Calculated properties

At the PBEsol level, a (001) slab of GeNiZr (space group No. 62) (7.3 Å film) shows a work function of 3.6 eV.
According to HSE06, a (100) slab of Ag4In2Zn (space group No. 12) (17.4 Å film) has a calculated band gap of 0.0 eV.
At the EV93 level, KCeSiS4 (space group P21) shows a largest spin moment on one atom of 0.988 μB.
According to PBEsol, the Au_Rh defect (next to 2 Al and 10 Rh) in AlRh7 (space group No. 225) (1 in 28) has a density of states within about 0.4 eV of the Fermi level of 0.998 states/eV per atom.
In the lab, undoped Cu2GeSe3 (Imm2) shows a band gap of 0.78 eV (direct). At the HSE06 level, the I_Se defect (next to 3 Cu and 1 Ge) in Cu2GeSe3 (space group No. 36) (1 in 18) shows a calculated widest gap near the Fermi level of 0.244 eV and a calculated gap between filled and empty levels of 0.000 eV.
According to TASK, the (100) surface of SrAuIn (space group Pnma) (15.3 Å film) has a density of states within about 0.2 eV of the Fermi level of 0.450 states/eV per atom.
At the HISS+SOC level, a (010) slab of Pb4S3Se2Sn (space group No. 44) (11.9 Å film) shows an ionization potential of 4.8 eV.
At the HSE12 level, a freestanding sheet of B2C8CuN8 shows an ionization potential of 11.1 eV.
According to r2SCAN, a neutral Se interstitial in Re2SeTe3 (space group P-1) (36-atom cell) has a calculated widest gap near the Fermi level of 0.534 eV and a calculated gap between filled and empty levels of 0.534 eV.
According to HSE06, the Ni_Co defect in CoMnV6 (space group No. 123) (1 in 4) has a density of states within about 0.4 eV of the Fermi level of 0.606 states/eV per atom.
At the r2SCAN level, Hg3SSeTe2Zn (space group No. 42) shows a density of 7.218 g/cm³, a mean distance to the nearest neighbour of 2.573 Å, a lattice constant a of 8.765 Å, a lattice constant b of 8.846 Å, a lattice constant c of 24.53 Å and a mean distance from Zn to its 4 nearest neighbours of 2.532 Å.
At the HSE06 level, the (100) surface of SrRuPF (space group P4/nmm) (8.0 Å film) shows a work function of 3.4 eV.
According to PBEsol, a (010) slab of Au3BiSn2 (space group No. 11) (4.2 Å film) has a calculated band gap of 0.0 eV.
According to SOGGA, the (100) surface of Cu2HfS3 (space group P21/m) (6.0 Å film) has a calculated smallest direct gap of 0.763 eV.
According to PBEsol, the Ir_Ta⁰ defect in Ir2Nb5Ta (space group No. 115) (32-atom cell) has a density of states within about 0.4 eV of the Fermi level of 0.776 states/eV per atom.
At the ωB97X level, CrI3Rb (space group No. 2) shows a largest spin moment on one atom of 3.672 μB.
At the PBEsol+D3(BJ) level, a (110) slab of AuInSn (space group No. 216) (11.7 Å film) shows a density of states within about 0.2 eV of the Fermi level of 0.449 states/eV per atom.
According to PBEsol, Ba2Pt3Zn6 (space group No. 189) has an elastic constant C33 of 75.28 GPa, an elastic constant C44 of 18.84 GPa, a Poisson's ratio (Hill average) of 0.340, a longitudinal speed of sound in a polycrystal of 3.150 km/s, a transverse speed of sound in a polycrystal of 1.552 km/s and an elastic Debye temperature of 190.5 K.
At the SOGGA11 level, Ca5CoO6 (space group C2/m) shows a calculated gap between filled and empty levels of 0.000 eV.
At the HISS level, AsAuO3 (space group No. 12) shows a calculated widest gap near the Fermi level of 0.895 eV and a calculated gap between filled and empty levels of 0.895 eV.
According to r2SCAN, Nb3W13 (space group No. 38) has a density of 17.02 g/cm³, a mean distance to the nearest neighbour of 2.752 Å, a lattice constant a of 6.382 Å, a lattice constant b of 9.033 Å, a lattice constant c of 9.033 Å and a mean distance from Nb to its 8 nearest neighbours of 2.778 Å.
At the HSE06 level, the (110) surface of Ba2Ir3O8 (space group C2/m) (11.1 Å film) shows an electron affinity of 3.3 eV.
At the r2SCAN level, the P_Cu⁰ defect (site 2 of 2) in Cu2P3Y2 (space group No. 2) (28-atom cell, from the pure elements) shows a defect formation energy of 2.5 eV.
At the PBEsol level, the B_N defect in C5N3Zr8 (space group No. 166) (1 in 6) shows a density of states within about 0.4 eV of the Fermi level of 0.212 states/eV per atom.
According to MVS, a (110) slab of RhSbZn (space group No. 216) (17.1 Å film) has a density of states within about 0.2 eV of the Fermi level of 0.512 states/eV per atom.
At the HSE06 level, a neutral Zn vacancy (site 5 of 5) in Cd3Zn5Se8 (space group Pmm2) (32-atom cell) (remark: doubtful: the moment doesn't fit the electron count, so bands are partly filled on this k-mesh) shows a calculated widest gap near the Fermi level of 1.221 eV, a calculated gap between filled and empty levels of 0.000 eV, a net spin moment of the cell of 1.25 μB and a largest spin moment on one atom of 0.239 μB.
At the HSE12 level, Ag2GeHgOSTe2 (space group No. 1) (remark: doubtful: it includes the strain energy of another functional's geometry) shows an energy of mixing from Ag2HgGeS2Te2 and Ag2HgGeO2Te2 in the C2 structure of 44.84 meV/atom.
According to LDA, a (110) slab of Ge2Ir (space group No. 225) (4.2 Å film) has a calculated band gap of 0.0 eV.
According to r2SCAN, a (100) slab of GaHfTiZn (space group No. 119) (6.2 Å film) has a surface energy of 1.8 J/m².
According to optB88-vdW, a (11-20) slab of KN3 (space group No. 166) (6.2 Å film) has a surface energy of 0.3 J/m².
At the PBEsol level, NNiSiSr (space group No. 129) shows a bulk modulus of 112 GPa.
According to HSE06, the (100) surface of CaPbO3 (space group Pnma) (11.8 Å film) has a calculated band gap of 1.7 eV.